Relaxed structures from a DFT study of interstitial F at the 1/2⟨111⟩ edge dislocation in Ta (Im-3m)

They can include metastable forms and reference structures, such as a clean host or a free molecule. Learned potentials proposed many of the starting structures, and made any amorphous part.

The defect in the dipole's cell (FTa414), relaxed in PBEsol with the first 232 atoms held:
415
Lattice="32.7401 0 0 0.522 27.8847 -2.6796 0 0 8.0389" pbc="T T T"
Ta 11.855 17.828 -1.352
Ta 6.124 22.392 -1.351
Ta 9.01 22.459 -1.354
Ta 11.891 22.471 -1.352
Ta 3.021 26.77 -1.357
Ta 6.016 26.922 -1.368
Ta 8.977 27.024 -1.365
Ta 3.545 17.599 -1.323
Ta 6.289 17.736 -1.341
Ta 9.064 17.816 -1.35
Ta 3.224 22.286 -1.338
Ta 11.919 27.045 -1.347
Ta 6.184 5.792 -0.051
Ta 9.29 5.956 -0.074
Ta 5.526 10.532 -0.064
Ta 8.22 10.731 -0.057
Ta 0.45 1.016 0.001
Ta 3.452 1.175 -0.011
Ta 6.456 1.334 -0.024
Ta 9.433 1.44 -0.022
Ta 12.394 1.43 0
Ta 27.278 5.415 -0.011
Ta 30.16 5.448 -0.01
Ta 0.31 5.53 -0.017
Ta 21.514 5.519 -0.007
Ta 3.221 5.647 -0.031
Ta 18.609 5.633 0.006
Ta 15.654 5.775 0.022
Ta 24.496 10.09 -0.008
Ta 27.282 10.057 -0.012
Ta 30.071 10.093 -0.016
Ta 21.73 10.191 0.004
Ta 32.836 10.195 -0.029
Ta 2.827 10.346 -0.049
Ta 18.999 10.337 0.022
Ta 16.301 10.52 0.037
Ta 13.612 10.721 0.035
Ta 10.917 10.816 -0.008
Ta 2.711 15.147 0.001
Ta 5.425 15.317 -0.012
Ta 8.166 15.443 -0.017
Ta 13.68 15.44 -0.005
Ta 10.923 15.487 -0.01
Ta 5.278 20.05 0.007
Ta 8.097 20.133 -0.005
Ta 10.927 20.164 -0.012
Ta 5.075 24.625 -0.025
Ta 8.014 24.724 -0.022
Ta 10.933 24.766 -0.014
Ta 12.561 5.95 0.053
Ta 7.46 8.271 1.176
Ta 10.058 8.4 1.231
Ta 32.152 3.226 1.341
Ta 2.375 3.358 1.334
Ta 5.379 3.523 1.317
Ta 14.437 3.62 1.349
Ta 8.407 3.675 1.308
Ta 11.422 3.705 1.332
Ta 26.337 7.727 1.329
Ta 29.168 7.74 1.324
Ta 23.509 7.775 1.338
Ta 31.992 7.807 1.313
Ta 2.052 7.918 1.29
Ta 4.8 8.064 1.252
Ta 31.87 12.525 1.331
Ta 1.853 12.686 1.319
Ta 4.556 12.866 1.307
Ta 7.261 13.045 1.297
Ta 10 13.134 1.318
Ta 7.211 17.77 1.335
Ta 9.994 17.827 1.328
Ta 12.784 17.816 1.326
Ta 4.193 22.325 1.336
Ta 7.087 22.419 1.327
Ta 9.971 22.469 1.326
Ta 12.85 22.462 1.329
Ta 4.022 26.824 1.318
Ta 7.006 26.964 1.311
Ta 9.959 27.041 1.319
Ta 12.899 27.032 1.338
Ta 20.7 7.869 1.353
Ta 17.931 8 1.388
Ta 15.235 8.176 1.435
Ta 15.479 12.982 1.357
Ta 12.756 13.113 1.352
Ta 4.455 17.65 1.35
Ta 12.629 8.385 1.503
Ta 4.202 5.692 2.644
Ta 7.202 5.856 2.614
Ta 10.363 5.958 2.646
Ta 1.011 10.242 2.645
Ta 3.728 10.404 2.624
Ta 6.424 10.602 2.617
Ta 9.121 10.777 2.63
Ta 1.449 1.067 2.677
Ta 4.454 1.229 2.664
Ta 7.45 1.376 2.654
Ta 13.385 1.398 2.68
Ta 10.42 1.453 2.664
Ta 28.238 5.42 2.67
Ta 22.477 5.488 2.669
Ta 31.122 5.47 2.668
Ta 1.277 5.566 2.659
Ta 19.581 5.592 2.681
Ta 16.645 5.724 2.694
Ta 13.601 5.907 2.734
Ta 25.423 10.071 2.669
Ta 28.213 10.061 2.667
Ta 30.996 10.12 2.661
Ta 22.649 10.151 2.679
Ta 19.905 10.285 2.695
Ta 17.199 10.456 2.713
Ta 14.51 10.66 2.716
Ta 11.815 10.803 2.696
Ta 0.909 15.026 2.688
Ta 3.613 15.205 2.676
Ta 6.336 15.366 2.664
Ta 14.595 15.405 2.675
Ta 9.084 15.467 2.664
Ta 11.843 15.481 2.672
Ta 3.415 19.972 2.705
Ta 6.216 20.083 2.682
Ta 9.04 20.15 2.671
Ta 11.871 20.161 2.666
Ta 3.096 24.533 2.661
Ta 6.058 24.664 2.655
Ta 8.988 24.746 2.66
Ta 11.906 24.763 2.67
Ta 8.321 8.349 3.827
Ta 5.696 8.124 3.917
Ta 0.395 3.265 4.02
Ta 3.371 3.411 4.008
Ta 6.389 3.582 3.99
Ta 15.448 3.561 4.022
Ta 9.412 3.696 3.997
Ta 12.428 3.689 4.02
Ta 27.281 7.724 4.008
Ta 0.189 7.84 3.988
Ta 21.633 7.833 4.026
Ta 24.45 7.754 4.015
Ta 30.111 7.757 4.001
Ta 2.975 7.963 3.957
Ta 10.906 8.393 4.021
Ta 32.78 12.575 4.008
Ta 2.755 12.745 3.994
Ta 5.456 12.93 3.983
Ta 16.379 12.921 4.033
Ta 8.17 13.087 3.979
Ta 10.92 13.139 4.009
Ta 13.668 13.081 4.038
Ta 2.639 17.546 4.044
Ta 5.37 17.695 4.024
Ta 8.136 17.797 4.011
Ta 10.925 17.831 4.008
Ta 13.711 17.797 4.004
Ta 5.159 22.36 4.012
Ta 8.049 22.442 4.005
Ta 10.931 22.473 4.006
Ta 5.021 26.875 3.994
Ta 7.993 26.998 3.992
Ta 10.939 27.048 4.005
Ta 13.882 27.01 4.021
Ta 18.849 7.953 4.055
Ta 16.126 8.109 4.093
Ta 13.497 8.335 4.184
Ta 5.456 1.284 5.339
Ta 8.444 1.413 5.335
Ta 26.318 5.417 5.347
Ta 29.198 5.43 5.35
Ta 32.085 5.498 5.346
Ta 2.246 5.605 5.333
Ta 5.189 5.74 5.317
Ta 8.249 5.922 5.276
Ta 26.352 10.06 5.348
Ta 29.143 10.073 5.346
Ta 31.918 10.155 5.336
Ta 1.921 10.292 5.318
Ta 4.627 10.466 5.299
Ta 7.32 10.672 5.3
Ta 10.018 10.806 5.327
Ta 7.25 15.409 5.342
Ta 10.004 15.482 5.346
Ta 12.814 20.15 5.343
Ta 9.983 20.16 5.349
Ta 4.088 24.581 5.337
Ta 7.038 24.697 5.336
Ta 9.961 24.76 5.342
Ta 2.45 1.121 5.352
Ta 11.407 1.449 5.353
Ta 14.378 1.357 5.36
Ta 20.549 5.554 5.356
Ta 17.63 5.677 5.368
Ta 14.644 5.837 5.394
Ta 11.507 5.959 5.377
Ta 23.571 10.117 5.355
Ta 20.815 10.236 5.369
Ta 18.097 10.394 5.388
Ta 15.404 10.589 5.397
Ta 12.712 10.77 5.39
Ta 1.809 15.088 5.364
Ta 4.518 15.263 5.351
Ta 12.762 15.465 5.354
Ta 4.345 20.013 5.374
Ta 7.156 20.11 5.358
Ta 12.879 24.753 5.352
Ta 9.189 8.391 6.52
Ta 3.892 8.011 6.624
Ta 6.586 8.191 6.572
Ta 31.172 3.193 6.699
Ta 1.382 3.31 6.697
Ta 4.373 3.466 6.682
Ta 16.456 3.501 6.696
Ta 7.401 3.637 6.664
Ta 10.419 3.708 6.684
Ta 13.432 3.663 6.708
Ta 25.393 7.737 6.691
Ta 28.225 7.728 6.686
Ta 22.569 7.802 6.701
Ta 31.052 7.78 6.677
Ta 1.123 7.877 6.66
Ta 19.771 7.909 6.722
Ta 30.956 12.482 6.692
Ta 0.948 12.629 6.683
Ta 3.656 12.804 6.67
Ta 17.279 12.858 6.708
Ta 6.357 12.991 6.659
Ta 14.575 13.037 6.719
Ta 9.083 13.117 6.666
Ta 11.839 13.132 6.7
Ta 17.023 8.051 6.76
Ta 14.357 8.252 6.83
Ta 11.758 8.401 6.805
Ta 25.468 17.073 -1.368
Ta 22.774 17.252 -1.382
Ta 20.084 17.472 -1.379
Ta 17.375 17.644 -1.367
Ta 14.629 17.768 -1.356
Ta 26.791 26.412 -1.359
Ta 23.85 26.513 -1.368
Ta 32.768 26.625 -1.35
Ta 28.181 17.083 -1.336
Ta 30.874 17.248 -1.311
Ta 0.826 17.431 -1.311
Ta 27.081 21.862 -1.284
Ta 30.123 22.022 -1.302
Ta 20.526 22.205 -1.341
Ta 33.069 22.154 -1.326
Ta 17.641 22.339 -1.346
Ta 14.763 22.429 -1.35
Ta 29.766 26.49 -1.348
Ta 20.847 26.681 -1.346
Ta 17.839 26.853 -1.333
Ta 14.864 26.984 -1.335
Ta 23.423 22.002 -1.145
Ta 24.665 19.545 -0.182
Ta 22.026 19.726 -0.062
Ta 27.266 0.834 -0.008
Ta 24.333 0.87 -0.026
Ta 30.212 0.9 0.002
Ta 21.377 0.982 -0.031
Ta 18.377 1.148 -0.012
Ta 15.371 1.314 0
Ta 24.399 5.438 -0.012
Ta 27.295 14.735 -0.002
Ta 24.538 14.783 -0.027
Ta 30.034 14.813 0.011
Ta 21.815 14.943 -0.028
Ta 32.746 14.97 0.009
Ta 19.118 15.137 -0.015
Ta 16.411 15.309 -0.008
Ta 2.489 19.921 0.029
Ta 19.326 19.927 -0.041
Ta 13.75 20.134 -0.018
Ta 16.557 20.051 -0.025
Ta 25.804 24.143 -0.034
Ta 28.86 24.193 -0.004
Ta 22.759 24.334 0.013
Ta 31.885 24.341 -0.007
Ta 2.126 24.491 -0.015
Ta 19.738 24.508 0.013
Ta 16.778 24.648 0.007
Ta 13.849 24.737 -0.003
Ta 27.237 19.413 0.082
Ta 29.824 19.593 0.085
Ta 32.488 19.77 0.052
Ta 26.301 3.121 1.326
Ta 29.217 3.145 1.335
Ta 23.385 3.174 1.319
Ta 20.445 3.288 1.318
Ta 17.462 3.446 1.331
Ta 26.366 12.399 1.328
Ta 29.127 12.423 1.332
Ta 23.61 12.471 1.326
Ta 20.879 12.619 1.335
Ta 18.175 12.793 1.347
Ta 26.373 17.047 1.325
Ta 23.682 17.198 1.294
Ta 20.988 17.413 1.299
Ta 18.285 17.595 1.308
Ta 15.55 17.734 1.321
Ta 1.305 22.197 1.348
Ta 21.538 22.153 1.322
Ta 18.601 22.3 1.326
Ta 15.721 22.402 1.329
Ta 27.803 26.442 1.322
Ta 24.843 26.461 1.31
Ta 30.777 26.536 1.327
Ta 21.846 26.624 1.33
Ta 1.031 26.675 1.326
Ta 18.837 26.799 1.342
Ta 15.852 26.946 1.347
Ta 29.076 17.129 1.352
Ta 31.772 17.308 1.369
Ta 1.729 17.488 1.365
Ta 28.04 21.899 1.369
Ta 24.646 21.959 1.358
Ta 31.12 22.068 1.354
Ta 22.366 0.936 2.649
Ta 22.718 14.883 2.647
Ta 25.522 19.48 2.559
Ta 22.914 19.671 2.566
Ta 20.243 19.884 2.636
Ta 17.489 20.013 2.649
Ta 26.851 24.178 2.637
Ta 23.79 24.279 2.639
Ta 25.314 0.84 2.659
Ta 28.245 0.85 2.672
Ta 31.205 0.94 2.68
Ta 19.38 1.093 2.664
Ta 16.372 1.263 2.675
Ta 25.358 5.424 2.668
Ta 28.213 14.746 2.686
Ta 25.452 14.753 2.659
Ta 30.941 14.861 2.69
Ta 20.018 15.075 2.66
Ta 17.316 15.255 2.668
Ta 30.714 19.651 2.744
Ta 0.656 19.821 2.727
Ta 14.69 20.114 2.661
Ta 29.893 24.257 2.664
Ta 20.745 24.437 2.69
Ta 32.878 24.397 2.669
Ta 17.764 24.606 2.685
Ta 14.823 24.711 2.681
Ta 28.107 19.465 2.801
Ta 26.317 21.86 3.869
Ta 24.36 3.148 4
Ta 27.272 3.121 4.009
Ta 21.43 3.244 3.996
Ta 30.193 3.169 4.019
Ta 18.461 3.39 4.004
Ta 24.526 12.434 4.006
Ta 27.287 12.394 4.009
Ta 30.044 12.451 4.012
Ta 21.786 12.564 4.009
Ta 19.076 12.734 4.023
Ta 24.569 17.117 3.985
Ta 27.272 17.054 4.016
Ta 29.977 17.189 4.044
Ta 21.884 17.34 3.981
Ta 19.186 17.537 3.982
Ta 16.466 17.692 3.997
Ta 29.191 21.967 4.033
Ta 22.42 22.114 3.967
Ta 32.104 22.115 4.029
Ta 2.269 22.238 4.026
Ta 19.56 22.255 4.001
Ta 13.806 22.448 4.01
Ta 16.684 22.374 4.008
Ta 25.822 26.435 4.007
Ta 28.784 26.459 4.011
Ta 22.86 26.552 4.008
Ta 31.777 26.585 4.009
Ta 2.033 26.727 4.004
Ta 19.844 26.742 4.015
Ta 16.845 26.903 4.026
Ta 32.67 17.37 4.051
F 24.384 21.994 4.977
Ta 23.771 19.52 5.209
Ta 26.289 0.83 5.348
Ta 23.35 0.892 5.331
Ta 20.379 1.039 5.337
Ta 23.439 5.46 5.346
Ta 26.374 14.736 5.347
Ta 23.622 14.821 5.328
Ta 20.912 15.006 5.334
Ta 18.217 15.198 5.345
Ta 21.146 19.823 5.312
Ta 18.411 19.973 5.324
Ta 15.626 20.085 5.338
Ta 1.134 24.443 5.348
Ta 29.228 0.87 5.359
Ta 32.198 0.981 5.36
Ta 17.374 1.206 5.352
Ta 29.127 14.772 5.37
Ta 31.842 14.916 5.368
Ta 15.503 15.359 5.354
Ta 26.377 19.395 5.358
Ta 31.583 19.72 5.417
Ta 1.564 19.873 5.4
Ta 27.838 24.148 5.354
Ta 24.811 24.215 5.357
Ta 30.876 24.299 5.355
Ta 21.739 24.388 5.371
Ta 18.751 24.559 5.367
Ta 15.802 24.683 5.363
Ta 28.943 19.546 5.473
Ta 25.332 3.13 6.681
Ta 28.246 3.131 6.691
Ta 22.411 3.206 6.675
Ta 19.456 3.336 6.68
Ta 25.446 12.41 6.686
Ta 28.207 12.405 6.69
Ta 22.696 12.513 6.688
Ta 19.976 12.674 6.7

The defect in the dipole's cell (FTa414), relaxed in PBEsol with the first 228 atoms held:
415
Lattice="32.7401 0 0 0.522 27.8847 -2.6796 0 0 8.0389" pbc="T T T"
Ta 17.391 17.65 -1.373
Ta 11.855 17.828 -1.352
Ta 14.636 17.769 -1.359
Ta 14.77 22.425 -1.352
Ta 9.01 22.459 -1.354
Ta 11.891 22.471 -1.352
Ta 6.016 26.922 -1.368
Ta 8.977 27.024 -1.365
Ta 6.289 17.736 -1.341
Ta 9.064 17.816 -1.35
Ta 11.919 27.045 -1.347
Ta 14.866 26.98 -1.337
Ta 6.184 5.792 -0.051
Ta 9.29 5.956 -0.074
Ta 5.526 10.532 -0.064
Ta 8.22 10.731 -0.057
Ta 6.456 1.334 -0.024
Ta 15.372 1.312 -0.002
Ta 9.433 1.44 -0.022
Ta 12.394 1.43 0
Ta 0.31 5.53 -0.017
Ta 21.514 5.519 -0.007
Ta 3.221 5.647 -0.031
Ta 18.609 5.633 0.006
Ta 15.654 5.775 0.022
Ta 24.496 10.09 -0.008
Ta 27.282 10.057 -0.012
Ta 30.071 10.093 -0.016
Ta 21.73 10.191 0.004
Ta 32.836 10.195 -0.029
Ta 2.827 10.346 -0.049
Ta 18.999 10.337 0.022
Ta 16.301 10.52 0.037
Ta 13.612 10.721 0.035
Ta 10.917 10.816 -0.008
Ta 19.126 15.146 -0.025
Ta 5.425 15.317 -0.012
Ta 16.416 15.313 -0.011
Ta 8.166 15.443 -0.017
Ta 13.68 15.44 -0.005
Ta 10.923 15.487 -0.01
Ta 8.097 20.133 -0.005
Ta 13.757 20.134 -0.019
Ta 16.574 20.053 -0.031
Ta 10.927 20.164 -0.012
Ta 16.786 24.638 0.001
Ta 8.014 24.724 -0.022
Ta 13.852 24.733 -0.004
Ta 10.933 24.766 -0.014
Ta 12.561 5.95 0.053
Ta 7.46 8.271 1.176
Ta 10.058 8.4 1.231
Ta 2.375 3.358 1.334
Ta 17.459 3.445 1.331
Ta 5.379 3.523 1.317
Ta 14.437 3.62 1.349
Ta 8.407 3.675 1.308
Ta 11.422 3.705 1.332
Ta 26.337 7.727 1.329
Ta 29.168 7.74 1.324
Ta 23.509 7.775 1.338
Ta 31.992 7.807 1.313
Ta 2.052 7.918 1.29
Ta 4.8 8.064 1.252
Ta 20.884 12.626 1.33
Ta 1.853 12.686 1.319
Ta 18.179 12.797 1.345
Ta 4.556 12.866 1.307
Ta 7.261 13.045 1.297
Ta 10 13.134 1.318
Ta 15.557 17.735 1.316
Ta 7.211 17.77 1.335
Ta 9.994 17.827 1.328
Ta 12.784 17.816 1.326
Ta 7.087 22.419 1.327
Ta 15.732 22.398 1.326
Ta 9.971 22.469 1.326
Ta 12.85 22.462 1.329
Ta 15.854 26.941 1.343
Ta 7.006 26.964 1.311
Ta 9.959 27.041 1.319
Ta 12.899 27.032 1.338
Ta 20.7 7.869 1.353
Ta 17.931 8 1.388
Ta 15.235 8.176 1.435
Ta 15.479 12.982 1.357
Ta 12.756 13.113 1.352
Ta 12.629 8.385 1.503
Ta 4.202 5.692 2.644
Ta 7.202 5.856 2.614
Ta 10.363 5.958 2.646
Ta 1.011 10.242 2.645
Ta 3.728 10.404 2.624
Ta 6.424 10.602 2.617
Ta 9.121 10.777 2.63
Ta 4.454 1.229 2.664
Ta 16.371 1.258 2.674
Ta 7.45 1.376 2.654
Ta 13.385 1.398 2.68
Ta 10.42 1.453 2.664
Ta 22.477 5.488 2.669
Ta 1.277 5.566 2.659
Ta 19.581 5.592 2.681
Ta 16.645 5.724 2.694
Ta 13.601 5.907 2.734
Ta 25.423 10.071 2.669
Ta 28.213 10.061 2.667
Ta 30.996 10.12 2.661
Ta 22.649 10.151 2.679
Ta 19.905 10.285 2.695
Ta 17.199 10.456 2.713
Ta 14.51 10.66 2.716
Ta 11.815 10.803 2.696
Ta 17.322 15.259 2.665
Ta 6.336 15.366 2.664
Ta 14.595 15.405 2.675
Ta 9.084 15.467 2.664
Ta 11.843 15.481 2.672
Ta 9.04 20.15 2.671
Ta 14.699 20.112 2.657
Ta 11.871 20.161 2.666
Ta 8.988 24.746 2.66
Ta 14.828 24.707 2.678
Ta 11.906 24.763 2.67
Ta 8.321 8.349 3.827
Ta 5.696 8.124 3.917
Ta 3.371 3.411 4.008
Ta 18.457 3.39 4.005
Ta 6.389 3.582 3.99
Ta 15.448 3.561 4.022
Ta 9.412 3.696 3.997
Ta 12.428 3.689 4.02
Ta 27.281 7.724 4.008
Ta 0.189 7.84 3.988
Ta 21.633 7.833 4.026
Ta 24.45 7.754 4.015
Ta 30.111 7.757 4.001
Ta 2.975 7.963 3.957
Ta 10.906 8.393 4.021
Ta 21.789 12.573 4.006
Ta 2.755 12.745 3.994
Ta 19.079 12.739 4.021
Ta 5.456 12.93 3.983
Ta 16.379 12.921 4.033
Ta 8.17 13.087 3.979
Ta 10.92 13.139 4.009
Ta 13.668 13.081 4.038
Ta 16.476 17.695 3.991
Ta 8.136 17.797 4.011
Ta 10.925 17.831 4.008
Ta 13.711 17.797 4.004
Ta 8.049 22.442 4.005
Ta 13.809 22.446 4.009
Ta 16.695 22.367 4.003
Ta 10.931 22.473 4.006
Ta 16.845 26.896 4.022
Ta 7.993 26.998 3.992
Ta 10.939 27.048 4.005
Ta 13.882 27.01 4.021
Ta 18.849 7.953 4.055
Ta 16.126 8.109 4.093
Ta 13.497 8.335 4.184
Ta 17.372 1.202 5.349
Ta 5.456 1.284 5.339
Ta 8.444 1.413 5.335
Ta 23.439 5.462 5.347
Ta 32.085 5.498 5.346
Ta 2.246 5.605 5.333
Ta 5.189 5.74 5.317
Ta 8.249 5.922 5.276
Ta 26.352 10.06 5.348
Ta 29.143 10.073 5.346
Ta 31.918 10.155 5.336
Ta 1.921 10.292 5.318
Ta 4.627 10.466 5.299
Ta 7.32 10.672 5.3
Ta 10.018 10.806 5.327
Ta 18.225 15.203 5.339
Ta 7.25 15.409 5.342
Ta 10.004 15.482 5.346
Ta 12.814 20.15 5.343
Ta 15.638 20.085 5.333
Ta 9.983 20.16 5.349
Ta 7.038 24.697 5.336
Ta 9.961 24.76 5.342
Ta 11.407 1.449 5.353
Ta 14.378 1.357 5.36
Ta 20.549 5.554 5.356
Ta 17.63 5.677 5.368
Ta 14.644 5.837 5.394
Ta 11.507 5.959 5.377
Ta 23.571 10.117 5.355
Ta 20.815 10.236 5.369
Ta 18.097 10.394 5.388
Ta 15.404 10.589 5.397
Ta 12.712 10.77 5.39
Ta 4.518 15.263 5.351
Ta 15.508 15.362 5.352
Ta 12.762 15.465 5.354
Ta 7.156 20.11 5.358
Ta 15.805 24.675 5.359
Ta 12.879 24.753 5.352
Ta 9.189 8.391 6.52
Ta 3.892 8.011 6.624
Ta 6.586 8.191 6.572
Ta 19.451 3.338 6.679
Ta 4.373 3.466 6.682
Ta 16.456 3.501 6.696
Ta 7.401 3.637 6.664
Ta 10.419 3.708 6.684
Ta 13.432 3.663 6.708
Ta 25.393 7.737 6.691
Ta 28.225 7.728 6.686
Ta 22.569 7.802 6.701
Ta 31.052 7.78 6.677
Ta 1.123 7.877 6.66
Ta 19.771 7.909 6.722
Ta 22.698 12.524 6.682
Ta 19.98 12.682 6.695
Ta 3.656 12.804 6.67
Ta 17.279 12.858 6.708
Ta 6.357 12.991 6.659
Ta 14.575 13.037 6.719
Ta 9.083 13.117 6.666
Ta 11.839 13.132 6.7
Ta 17.023 8.051 6.76
Ta 14.357 8.252 6.83
Ta 11.758 8.401 6.805
Ta 25.493 17.1 -1.39
Ta 22.794 17.293 -1.395
Ta 20.106 17.486 -1.388
Ta 26.185 21.825 -1.381
Ta 30.255 21.96 -1.353
Ta 23.39 22.052 -1.374
Ta 20.535 22.211 -1.366
Ta 17.649 22.33 -1.359
Ta 6.13 22.39 -1.35
Ta 23.821 26.53 -1.354
Ta 29.788 26.496 -1.352
Ta 3.035 26.78 -1.362
Ta 28.192 17.075 -1.34
Ta 30.89 17.218 -1.325
Ta 0.843 17.418 -1.311
Ta 3.548 17.594 -1.328
Ta 33.114 22.146 -1.34
Ta 3.247 22.286 -1.345
Ta 26.813 26.407 -1.346
Ta 32.78 26.624 -1.349
Ta 20.824 26.697 -1.347
Ta 17.834 26.852 -1.34
F 28.165 22.582 -0.993
Ta 24.683 19.517 -0.158
Ta 22.06 19.766 -0.07
Ta 27.267 0.831 0
Ta 24.33 0.873 -0.021
Ta 30.221 0.896 0.009
Ta 0.458 1.024 0
Ta 21.368 0.991 -0.023
Ta 3.457 1.181 -0.012
Ta 18.371 1.152 -0.013
Ta 24.4 5.44 -0.012
Ta 27.277 5.414 -0.011
Ta 30.157 5.449 -0.01
Ta 27.288 14.74 -0.015
Ta 24.538 14.794 -0.038
Ta 30.037 14.799 0.007
Ta 21.826 14.962 -0.031
Ta 32.749 14.959 0.005
Ta 2.709 15.145 -0.002
Ta 27.283 19.468 -0.026
Ta 32.513 19.772 0.042
Ta 2.498 19.921 0.029
Ta 19.347 19.923 -0.05
Ta 5.284 20.047 0.005
Ta 25.67 24.241 0.021
Ta 31.88 24.322 -0.001
Ta 22.698 24.356 -0.001
Ta 2.118 24.492 -0.013
Ta 19.733 24.508 -0.002
Ta 5.085 24.626 -0.024
Ta 29.876 19.553 0.129
Ta 28.944 24.331 0.08
Ta 26.302 3.123 1.329
Ta 29.217 3.144 1.337
Ta 23.386 3.178 1.32
Ta 32.151 3.231 1.34
Ta 20.442 3.293 1.317
Ta 26.364 12.402 1.323
Ta 29.124 12.419 1.329
Ta 23.61 12.478 1.321
Ta 31.871 12.524 1.328
Ta 26.398 17.069 1.299
Ta 29.09 17.11 1.347
Ta 23.693 17.216 1.293
Ta 21.002 17.423 1.292
Ta 4.456 17.646 1.345
Ta 18.299 17.597 1.305
Ta 24.547 21.972 1.271
Ta 1.301 22.195 1.349
Ta 21.52 22.164 1.321
Ta 4.206 22.321 1.335
Ta 18.609 22.291 1.32
Ta 24.805 26.497 1.34
Ta 27.795 26.466 1.347
Ta 30.771 26.519 1.339
Ta 21.819 26.643 1.336
Ta 1.031 26.67 1.331
Ta 4.031 26.827 1.318
Ta 18.831 26.799 1.339
Ta 31.782 17.285 1.36
Ta 1.737 17.482 1.363
Ta 27.794 21.92 1.409
Ta 31.061 22.035 1.366
Ta 25.571 19.471 2.504
Ta 25.45 14.765 2.645
Ta 22.728 14.902 2.645
Ta 22.968 19.707 2.593
Ta 20.268 19.877 2.62
Ta 17.5 20.011 2.647
Ta 25.311 0.85 2.658
Ta 22.356 0.949 2.655
Ta 28.253 0.859 2.677
Ta 31.212 0.941 2.683
Ta 1.456 1.073 2.677
Ta 19.368 1.101 2.663
Ta 25.358 5.427 2.668
Ta 28.237 5.421 2.67
Ta 31.121 5.473 2.669
Ta 28.206 14.747 2.672
Ta 30.944 14.844 2.689
Ta 0.91 15.021 2.681
Ta 20.025 15.084 2.652
Ta 3.615 15.202 2.674
Ta 28.145 19.488 2.75
Ta 0.677 19.818 2.718
Ta 3.425 19.963 2.696
Ta 6.222 20.079 2.68
Ta 26.794 24.177 2.663
Ta 29.838 24.217 2.692
Ta 23.741 24.267 2.666
Ta 32.873 24.373 2.672
Ta 3.12 24.536 2.661
Ta 20.721 24.45 2.673
Ta 17.757 24.599 2.681
Ta 6.067 24.666 2.655
Ta 30.753 19.61 2.778
Ta 25.636 21.911 3.902
Ta 27.274 3.123 4.009
Ta 21.426 3.25 3.996
Ta 24.359 3.153 4.002
Ta 30.193 3.169 4.018
Ta 0.394 3.268 4.02
Ta 24.525 12.443 4
Ta 27.284 12.397 4.005
Ta 30.042 12.445 4.009
Ta 32.782 12.572 4.005
Ta 27.288 17.054 4.004
Ta 24.587 17.157 3.973
Ta 29.986 17.154 4.033
Ta 21.905 17.364 3.967
Ta 32.681 17.35 4.043
Ta 2.643 17.538 4.036
Ta 19.208 17.546 3.979
Ta 5.373 17.692 4.021
Ta 28.988 21.921 3.979
Ta 22.508 22.115 3.966
Ta 32.075 22.091 4.028
Ta 2.278 22.242 4.013
Ta 19.579 22.251 3.989
Ta 5.172 22.357 4.009
Ta 25.83 26.437 4.017
Ta 28.78 26.45 4.017
Ta 22.84 26.575 4.009
Ta 31.775 26.567 4.018
Ta 2.04 26.726 4.003
Ta 19.832 26.743 4.015
Ta 5.03 26.88 3.994
Ta 26.465 19.439 5.233
Ta 23.872 19.658 5.247
Ta 23.345 0.909 5.34
Ta 20.367 1.048 5.342
Ta 26.318 5.417 5.348
Ta 26.367 14.744 5.334
Ta 23.632 14.844 5.32
Ta 20.928 15.028 5.33
Ta 21.187 19.83 5.288
Ta 18.434 19.973 5.316
Ta 24.754 24.203 5.344
Ta 27.766 24.181 5.322
Ta 30.867 24.275 5.341
Ta 1.142 24.441 5.339
Ta 21.728 24.4 5.343
Ta 4.105 24.587 5.335
Ta 26.291 0.837 5.352
Ta 29.234 0.869 5.367
Ta 32.196 0.972 5.361
Ta 2.455 1.127 5.351
Ta 29.197 5.431 5.35
Ta 29.124 14.766 5.36
Ta 31.85 14.896 5.366
Ta 1.811 15.083 5.359
Ta 31.646 19.684 5.42
Ta 1.595 19.87 5.391
Ta 4.355 20.006 5.367
Ta 18.743 24.553 5.356
Ta 29.041 19.487 5.489
Ta 25.331 3.131 6.686
Ta 28.245 3.127 6.694
Ta 22.407 3.211 6.677
Ta 31.17 3.194 6.697
Ta 1.383 3.314 6.696
Ta 25.444 12.417 6.681
Ta 28.204 12.402 6.687
Ta 30.958 12.48 6.688
Ta 0.949 12.627 6.681
